First-principles data

At the HSE06 level, Ta2W3Mn [R-3m] (remark: doubtful) shows an enthalpy of formation of 0.14 eV per atom.
According to r2SCAN+rVV10, sodium tin bromide [Cmc21] has an enthalpy of formation of -1.36 eV per atom.
At the GAM level, Ni$_2$Sr$_4$Ba$_2$SO$_7$ [P$\bar{1}$] (remark: doubtful: it includes the strain energy of another functional's geometry) shows an enthalpy of formation of -1.71 eV per atom.
At the r2SCAN+D3(BJ)-ATM level, KGeTaO$_5$ [C2/c] (remark: doubtful: it includes the strain energy of another functional's geometry) shows an enthalpy of formation of -2.52 eV per atom.
According to MACE-MPA-0 (machine-learned potential), PtNi$_2$Ge$_4$ (platinum nickel germanide) [R$\bar{3}$m] has an enthalpy of formation of -0.30 eV per atom.
According to PBEsol, NbTi$_3$CN$_3$ [P4/mmm] has an enthalpy of formation of -1.54 eV per atom.
According to r2SCAN, BiAlO$_3$ (bismuth aluminum oxide) [R$\bar{3}$] has an enthalpy of formation of -2.31 eV per atom.
At the vdW-DF3-opt2 level, AlGaNAs [Pmn2$_1$] shows an enthalpy of formation of -0.59 eV per atom.
According to r2SCAN, Pb$_4$MgSe$_4$S [Immm] has an enthalpy of formation of -0.81 eV per atom.
At the PET-OMat-S (machine-learned potential) level, the Pd-Cu-In compound Pd$_3$Cu$_2$In [P$\bar{6}$m2] shows an enthalpy of formation of 0.08 eV per atom.
According to rSCAN, the Ca-Zn-In compound CaZnIn$_5$ [P4/mmm] (remark: doubtful: it includes the strain energy of another functional's geometry) has an enthalpy of formation of -0.22 eV per atom.
At the revTPSS level, the Sr-Mg-Ga compound SrMgGa$_3$ [I$\bar{4}$m2] shows an enthalpy of formation of -0.42 eV per atom.
According to r2SCAN+SOC, HgBe$_3$S$_3$Se [P3m1] has an enthalpy of formation of -0.82 eV per atom.
At the HSE06 level, GaAl$_2$In$_2$Sb$_4$As [Imm2] (remark: doubtful: it includes the strain energy of another functional's geometry) shows an enthalpy of formation of -0.27 eV per atom.
According to r2SCAN, La$_3$Si$_2$N$_3$O$_4$ [I$\bar{4}$m2] has an enthalpy of formation of -2.42 eV per atom.
According to vdW-DF3-opt2, the Ta-Pt compound Ta$_2$Pt$_3$ [I4/mmm] has an enthalpy of formation of -0.63 eV per atom.
According to PET-OMat-S (machine-learned potential), MoZr$_2$TiN$_4$ (molybdenum zirconium titanium nitride) [Pmm2] has an enthalpy of formation of -1.38 eV per atom.
At the PBEsol level, LaPdGe$_2$Sn [I4mm] shows an enthalpy of formation of -0.69 eV per atom.
According to MS-B86bl, ZrAuBr$_6$ (zirconium gold bromide) [P$\bar{1}$] (remark: doubtful: it includes the strain energy of another functional's geometry) has an enthalpy of formation of -0.76 eV per atom.
At the PBEsol level, TaNb5S6 [P-31m] shows an enthalpy of formation of -1.09 eV per atom.
At the rMS-RPBEl level, Cd$_2$Hg$_2$ZnSe$_5$ (cadmium mercury zinc selenide) [R3m] (remark: doubtful: it includes the strain energy of another functional's geometry) shows an enthalpy of formation of -0.39 eV per atom.
According to optB88-vdW, InScO$_3$ (indium scandium oxide) [Imma] (remark: doubtful: it includes the strain energy of another functional's geometry) has an enthalpy of formation of -2.72 eV per atom.
At the HSE06 level, Ba2O5I [C2] shows an enthalpy of formation of -1.59 eV per atom.
According to SevenNet-0 (machine-learned potential), RbTcF$_6$ (rubidium technetium fluoride) [Fm$\bar{3}$m] has an enthalpy of formation of -2.33 eV per atom.
At the LDA level, ZnCd$_2$S$_2$Te [I$\bar{4}$m2] shows an enthalpy of formation of -0.59 eV per atom.
According to r2SCAN, CdNiC2O6 [R-3] has an enthalpy of formation of -1.48 eV per atom.
According to SevenNet-0 (machine-learned potential), SbSeO [I4/mmm] has an enthalpy of formation of -0.72 eV per atom.
At the PBEsol level, thallium hexachloroplatinate [Fm-3m] shows an enthalpy of formation of -0.83 eV per atom.
According to PBEsol, the Li-Ta-Ru-Pb compound LiTaRuPb [F$\bar{4}$3m] has an enthalpy of formation of -0.06 eV per atom.
At the PET-OMAD-S (machine-learned potential) level, Hg$_4$CdTe$_5$ (mercury cadmium telluride) [I$\bar{4}$m2] shows an enthalpy of formation of -0.18 eV per atom.
According to LDA, the Mg-Sc-Co-Ni compound MgScCo$_2$Ni$_2$ [Imm2] (remark: doubtful: it includes the strain energy of another functional's geometry) has an enthalpy of formation of -0.30 eV per atom.
According to HSE06, the Sc-Pt-Pd compound Sc$_2$PtPd [P4/mmm] has an enthalpy of formation of -1.23 eV per atom.